DFT results

formula  theory  remark  harmonic free energy of adsorption at 10 Pa (200 °C) [eV]  harmonic free energy of adsorption at 10 Pa (300 °C) [eV]  harmonic free energy of adsorption at 10 Pa (400 °C) [eV]
H₂ surface species on tetragonal MoSi₂(110) with Mo and Si in the outermost layer  optB88-vdW//rev-vdW-DF2  the same calculation in rev-vdW-DF2 missed its lab check on binding energies  0.42  0.62  0.81
CH₃CH₂CHCH₂/Ir(211)  RPBE//rev-vdW-DF2  the same calculation in rev-vdW-DF2 missed its lab check on binding energies  0.28  0.55  0.82
Al(CH₃)Cl₂/Rh(111)  r2SCAN+rVV10//rev-vdW-DF2  the same calculation in rev-vdW-DF2 missed its lab check on binding energies; the slab's lower magnetic state isn't used  -1.14  -0.88  -0.62
Al(CH₃)₂Cl adspecies on the Al termination of RuAl(100)  r2SCAN+rVV10//rev-vdW-DF2  the same calculation in rev-vdW-DF2 missed its lab check on binding energies  -0.51  -0.22  0.07
Mo(C₆H₆)(CO)₃/Mo(110)  r2SCAN+rVV10//rev-vdW-DF2  the same calculation in rev-vdW-DF2 missed its lab check on binding energies  -4.31  -3.97  -3.64
single-atom F adsorbate on the mixed Ni+Si termination of NiSi(111)  RPBE//rev-vdW-DF2  the same calculation in rev-vdW-DF2 missed its lab check on binding energies  -4.19  -3.98  -3.78
AlH(CH₃)Br adspecies on the Al termination of Al₃Ti(110)  optB88-vdW//rev-vdW-DF2  the same calculation in rev-vdW-DF2 missed its lab check on binding energies  -0.47  -0.20  0.07
SiBrCl₃ on the Si/Ti-terminated C54 TiSi₂(131) surface (a < b < c setting)  rev-vdW-DF2  this method missed its lab check on binding energies  0.30  0.55  0.79
cyclo[C(CH2CH3)CH2CH2CHCHCH] adsorbed on Ru(10-11)  r2SCAN+rVV10//rev-vdW-DF2  the same calculation in rev-vdW-DF2 missed its lab check on binding energies  -1.95  -1.65  -1.35
SiH₄ adsorbed on CoSi(100) exposing both Co and Si atoms  r2SCAN+rVV10//rev-vdW-DF2  the same calculation in rev-vdW-DF2 missed its lab check on binding energies; the slab's lower magnetic state isn't used  -0.19  0.04  0.27
Al(CH₃CH(CH₂)CH₃)2Cp(ads) on aluminum/iridium-terminated IrAl(110)  r2SCAN+rVV10//rev-vdW-DF2  the same calculation in rev-vdW-DF2 missed its lab check on binding energies  -2.22  -1.86  -1.51
Ni(CH2CHCH2)2 adsorbed on Si-terminated NiSi2(111)  RPBE//rev-vdW-DF2  the same calculation in rev-vdW-DF2 missed its lab check on binding energies  -0.11  0.18  0.46